DFT results

With r²SCAN+rVV10//rev-vdW-DF2, we obtain for surface-bound CHC on the (111) facet of iridium (surface cell area 1.03 nm²) (remark: the surface itself rearranges) a mean formation energy per adsorbate (4.8 per nm², against CH4(g) and H2(g)) of 2.91 eV, a mean formation energy per adsorbate (5.8 per nm², against CH4(g) and H2(g)) of 3.02 eV, a mean formation energy per adsorbate (6.8 per nm², against CH4(g) and H2(g)) of 3.22 eV and a mean formation energy per adsorbate (8.7 per nm², against CH4(g) and H2(g)) of 3.57 eV.